Simulation summary

Calculations on wurtzite Al0.75Sc0.25N containing 16.7 at.% gadolinium relative to total cations (0 GPa, Al28Sc12Gd8N48 quasirandom supercell, single configuration, one polar domain) with r2SCAN+rVV10 (remark: not checked against measurements) yield a piezoelectric stress coefficient e33 of 2.34 C m⁻², a piezoelectric stress coefficient e31 of -0.72 C m⁻², a piezoelectric stress coefficient e15 of -0.34 C m⁻² and a thin-film piezoelectric stress constant e31,f (clamped) of -2.17 C m⁻². Calculations on monoclinic hafnium oxide HfO2 (P21/c) (baddeleyite form, lattice parameters a < b < c, monoclinic angle β = 100°, under (110)[00-1] shear stress only) with r²SCAN yield an E_strain at shear strain γ = 12.2% of 45.1 meV/atom. With r2SCAN+rVV10//rev-vdW-DF2, we obtain for Ni(tmeda)Cl2 adsorbed on Si-terminated NiSi2(111) (tmeda: tetramethylethylenediamine) (remark: the same calculation in rev-vdW-DF2 missed its lab check on binding energies; may be bound too weakly, as this method favours another spin; some starts fell apart, so it may be short-lived) an adsorption Gibbs free energy ΔG_ads(T, p) at T = 200 °C and p = 10 Pa, harmonic approximation of -0.07 eV, an adsorption Gibbs free energy ΔG_ads(T, p) at T = 300 °C and p = 10 Pa, harmonic approximation of 0.19 eV and an adsorption Gibbs free energy ΔG_ads(T, p) at T = 400 °C and p = 10 Pa, harmonic approximation of 0.44 eV. With transition-state theory on optB88-vdW//r2SCAN+rVV10, we obtain for the reaction Mo(CO)6 → Mo(CO)5* + CO on a-Si3N4 (F: 4.3 nm⁻², NH: 4.3 nm⁻²) (A = 1.16 nm², P = 10 Pa) (remark: r2SCAN+rVV10 missed its lab check on sticking probabilities; its edge-sharing tetrahedra may be unusually reactive; one patch of a glass that a learned potential made; the slab has a lower form) a log10(net TOF / s⁻¹) at 150 °C, without competing reactions of -8.1, a log10(net TOF / s⁻¹) at 250 °C, without competing reactions of -6.5, a log10(net TOF / s⁻¹) at 350 °C, without competing reactions of -5.4 and a log10(net TOF / s⁻¹) at 450 °C, without competing reactions of -4.6. Calculations on the reaction SiHCl3(g) → SiCl3* + H* (dissociative adsorption) at neighbouring atoms of two dimers in one row (bare Si and bare Si) on clean Si(001)-(2×1) surface (periodic surface cell, 2.36 nm²) with transition-state theory on rev-vdW-DF2//r2SCAN+rVV10 (remark: r2SCAN+rVV10 missed its lab check on barriers; the path was followed in a higher electronic state) yield a decadic logarithm of the rate per available site in 1/s, from the gas phase over the barrier, at 1 Torr and 400 °C of 2.3, a decadic logarithm of the rate per available site in 1/s, from the gas phase over the barrier, at 1 Torr and 600 °C of 2.2, a decadic logarithm of the rate per available site in 1/s, from the gas phase over the barrier, at 1 Torr and 800 °C of 2.1, a decadic logarithm of the rate per available site in 1/s, from the gas phase over the barrier, at 1 Torr and 1000 °C of 2.1, a log10 of the rate constant in s⁻¹ from the adsorbed state at 400 °C of 10.8 and a log10 of the rate constant in s⁻¹ from the adsorbed state at 600 °C of 11.2. Calculations on H interstitial in an amorphous In-Zn mixed oxide (In:Zn = 5:1 by moles of metal) (mean value over samples) with HSE06 (relaxed in HSE06) + transition-state theory with r2SCAN prefactors (remark: a learned potential made the glass; the activation energy is too high, to judge by measurements) yield a log10 of the effective defect diffusivity in cm²/s at 100 °C, Fermi level at the conduction band minimum, including trapping at charge -1 of -17.4, a log10 of the effective defect diffusivity in cm²/s at 200 °C, Fermi level at the conduction band minimum, including trapping at charge -1 of -14.1, a log10 of the effective defect diffusivity in cm²/s at 300 °C, Fermi level at the conduction band minimum, including trapping at charge -1 of -11.9 and a log10 of the effective defect diffusivity in cm²/s at 400 °C, Fermi level at the conduction band minimum, including trapping at charge -1 of -10.4. Calculations on an O atom (bonded to 1 In and 2 Ga; 2.41 Å from the defect) at an O vacancy (charge 0; the missing O was bonded to 2 In, 1 Ga and 1 Zn; nearest metals Ga at 1.6 Å, Zn at 1.7 Å, In at 2.5 Å, In at 3.2 Å and Ga at 3.8 Å) in low-density a-InGaZnO4 (ρ = 5.24 g/cm³) with LAK on r2SCAN geometries (remark: such values missed their lab check; a learned potential made the glass) yield a nuclear quadrupole coupling constant C_Q of ¹⁷O of 3.52 MHz. Calculations on the etch step (*O)SiF3 + NH3(g) → *OH + SiF3(NH2)(g) (NH3 breaking the last Si-O back bond; once the site has reacted with 2 HF) on low-cristobalite SiO2(101) carrying 4.9 single silanol (≡Si–OH) sites per nm² (supercell cross-section 1.63 nm²) with HSE06-D3(BJ)//r2SCAN+rVV10 (remark: r2SCAN+rVV10 missed its lab check on barriers; a higher saddle may lie on the way; a lower path may exist) yield a ΔE‡ relative to the adsorbed reactants of 1.56 eV, an E_TS (relative to separated reactants) of 0.70 eV, a transition-state energy relative to the adsorbed products of 0.76 eV and a max(E_later − E_earlier) over all pairs of states on the reaction pathway, desorption included of 1.56 eV. With harmonic transition-state theory on rev-vdW-DF2, we obtain for *CH3C(CH)N → *CH3C(C)N + *H on the Al/Ni-terminated NiAl(110) facet (remark: this method missed its lab check on barriers) a 200 °C forward rate constant, log10(k/s⁻¹) of 3.7, a 300 °C forward rate constant, log10(k/s⁻¹) of 5.3, a 400 °C forward rate constant, log10(k/s⁻¹) of 6.5 and a log10 of the backward rate constant in site⁻¹ s⁻¹ at 300 °C and unit coverages of 8.4. Calculations on TaN (P-6m2) (WC-type structure, under a constant hydrostatic pressure of 4 GPa, in tension along [0001], other stresses relaxed, stress and strain counted from the hydrostatic state) with RPBE (remark: past the first instability in r2SCAN) yield a true tensile stress at 17.5% strain of 88.5 GPa, a true tensile stress at 20% strain of 95.3 GPa, a true tensile stress at 22.5% strain of 100.9 GPa, a true tensile stress at 25% strain of 105.3 GPa, a true tensile stress at 27.5% strain of 108.4 GPa and a true tensile stress at 30% strain of 110.1 GPa. Calculations on IrO(MeCp) adsorbed on Ir(111) with r2SCAN+rVV10//rev-vdW-DF2 (remark: the same calculation in rev-vdW-DF2 missed its lab check) yield a formation energy referenced to solid Ir and gas-phase CH4, H2O and H2 of 6.54 eV. With r²SCAN, we obtain for a (110)-oriented cubic Ru surface (Fm-3m) (16.1 Å slab model cut between planes separated by 1.34 Å, atomic positions optimized in a (1×1) cell) a workfunction of 4.36 eV. Measurements on Ru (P63/mmc) find a work function of 4.52 eV (mean of literature values, surface cleanliness less certain). Calculations on rock salt NbC (Fm-3m) with HSE (remark: not checked against measurements) yield a spin-summed Fermi surface area of 42.6 Å⁻², a ⟨v_F⟩ of 9.95 ×10⁵ m/s and a g(E_F), electronic density of states per atom at the Fermi level of 0.301 states/(eV atom). With r2SCAN on r2SCAN+rVV10 geometries, we obtain for a C atom (in C3H9Si; bonded to 3 H and Si; one of 3 alike) of the adsorbed product of the step SiMe3(NMe2) → SiMe3* + NMe2* on bare α-Al2O3(0001) (coverage 0.73 per nm²) (remark: the product may have lower forms) an initial-state Bader charge of C (no core hole) of -0.74 e, a final-state Bader charge of C, including the core-hole charge of -1.43 e, an adsorbate Bader electron gain in the core-hole state (overstates charge transfer) of 0.10 and a range of initial-state C 1s core-level shifts among like atoms (max − min) of 0.26 eV. With HSE, we obtain for Pd on the Zr site (Pd_Zr) in orthorhombic zirconium oxide ZrO2 (Pca21) (remark: less sure for a partly filled d or f shell; the host's gap may be too narrow) a (4-/3-) charge transition level above the VBM of 4.20 eV and a (4-/3-) charge transition level below the CBM of 1.33 eV. With r2SCAN with HSE06 band edges + a polaron self-interaction correction, we obtain for Zn on the Zr site (Zn_Zr) in zircon (ZrSiO4) (remark: a charge may not be stable; such peaks were too low in GaN) a PL peak position for radiative electron capture by the -1 charge state of 3.83 eV. Calculations on a freestanding (100)-oriented monoclinic Hf0.5Zr0.5O2 (P21/c) thin film with a thickness of 6 cation layers (alternating Hf and Zr planes, 2 NH3 adsorbed per 27 Å² cell on each surface) with r2SCAN+rVV10 (remark: not checked against measurements) yield a ⟨d_bond⟩ in cation layer 1 from the surface (both faces averaged) of 2.150 Å, a ⟨d_bond⟩ in cation layer 2 from the surface (both faces averaged) of 2.132 Å and a ⟨d_bond⟩ in cation layer 3 from the surface (both faces averaged) of 2.134 Å. Calculations on the gas-phase dissociative ionization e⁻ + GeCl3(OiPr) → GeCl3⁺ + OiPr + 2 e⁻ with B2GP-PLYP-D3(BJ)//ωB97X-D3(BJ) (remark: not checked against measurements) yield a thermochemical threshold at 0 K of 12.29 eV. Calculations on cyclo[CH(SiH2)CHCHCHCH](ads) on CoSi(100), Co/Si-terminated with rev-vdW-DF2 yield a Si–C bond length in the adsorbate of 1.90 Å and a maximum C-C bond length within the adsorbate of 1.55 Å. With ωB97M-V/C-PCM//B3LYP-D4, we obtain for the cleavage of the Si–N bond of the silicon nitride cluster model Si(NH2)2F-NHSiH3 by H2SO4 in aqueous solution (3 additional explicit water molecules, 1 M preassociated etchant, associative pathway) (remark: this method missed its lab check; probably overstates the barrier, as another protonated group would leave first; ωB97M-V's Si-N barriers are far below those from measured etch rates) a ΔG‡ at 25 °C (maximum rise in G from the reactants or any prior minimum) of 47.3 kJ/mol and a log10(k_Eyring/s⁻¹) per bond at 25 °C with 1 mol/L pre-associated etchant of 4.5. Calculations on the B20 CoSi(001) / 4 atomic planes of bcc Ta(110) / B20 CoSi(001) junction (bottom-up layer order, 5:12:5 surface meshes in the common cell, largest strain 3.2%, in-plane misorientation of close-packed rows 8° between layers 1 and 2 and 8° between layers 2 and 3) with r²SCAN (remark: an idealized interface) yield an interlayer spacing (between the Ta and the upper CoSi) of 2.42 Å, a shortest Ta–Si distance across the interface between Ta and the upper CoSi of 2.44 Å and a shortest Ta–Co distance across the interface between Ta and the upper CoSi of 2.34 Å. Calculations on the gas-phase reaction [InH]2 → 2 InH with a collision-limit estimate on ωB97M-V//PBE0-D3(BJ) (remark: not checked against measurements) yield a log₁₀ of the upper-bound high-pressure-limit rate coefficient in s⁻¹ at 200 °C of 3.9, a log₁₀ of the upper-bound high-pressure-limit rate coefficient in s⁻¹ at 300 °C of 6.0 and a log₁₀ of the upper-bound high-pressure-limit rate coefficient in s⁻¹ at 400 °C of 7.4. With PBEsol ΔSCF on r2SCAN+rVV10 geometries, we obtain for a surface In atom (bonded to 5 O, and to Cl of the adsorbate; 1.0 Å below the adsorbate-free surface's top heavy atom; one of 2 alike) beside reacted SiMe3Cl (split into C3H9Si (on O) and Cl (on In)) on adsorbate-free In2O3(111) in the bixbyite structure (surface coverage 0.56 nm⁻²) (remark: its lab check passed, but had no case like this; its calibration, in a metal, may not carry over; other products may be lower) an In 3d5/2 BE (vs. E_vac of the adsorbate-free surface, one-point calibration to experiment) of 449.49 eV. With scalar-relativistic PBE0, we obtain for an isolated neutral Cr–Os atom pair (most stable electronic state found, E = 0 for the dissociated atoms) (remark: not checked against measurements) an interaction energy at a separation of 0.3 Å of 10078.9 eV, an interaction energy at a separation of 0.35 Å of 6708.4 eV, an interaction energy at a separation of 0.4 Å of 4558.6 eV, an interaction energy at a separation of 0.45 Å of 3181.7 eV, an interaction energy at a separation of 0.5 Å of 2282.9 eV and an interaction energy at a separation of 0.6 Å of 1242.0 eV.